Simulation summary

CHGNet 0.3.0 (machine-learned potential) predicts that ordered Ga0.25Al0.75N(010) surface [Cm] (4.7 Å thick) has a surface formation energy of 1.5 J m-2.
DFT (LDA) gives a sheet of TiSnSe4 [P2/m] (thickness 1 layer) a density of states N(E) averaged over approximately EF ± 0.2 eV of 0.208 states/eV per atom.
DFT (LDA) gives HfZrTi3N5 [Imm2] a density of states N(E) averaged over approximately EF ± 0.4 eV of 0.407 states/eV per atom.
DFT-PBE gives Si3Ge2Sn(100) surface [Imm2] (8.0 Å thick hydrogen-passivated film) a computed direct band gap of 0.881 eV.
MACE-MPA-0 (machine-learned potential) predicts that a neutral vacancy on the Li sublattice (V_{Li}) (next to 4 Li and 4 Sn) in Li5Sn2 [R-3m] (Sn-rich environment, 28 atoms per supercell) has a formation energy of 0.3 eV.
DFT-PBEsol gives ordered Sc0.6Al0.4N(100) surface [C2/m] (17.6 Å thick) an electron affinity of 3.2 eV.
PET-MAD-S 1.6 (machine-learned potential) gives CdHg4STe4 [Cm] an atomic volume of 33 Å3/atom.
revPBE gives an As dopant on a S site (As_{S}) in InTaS2Se2 [P21/c] (12.5% As-doped) (remark: doubtful: the average over energy may be far from the value at the Fermi level itself, and can even change the other way) a density of states N(E) averaged over approximately EF ± 0.4 eV of 0.292 states/eV per atom.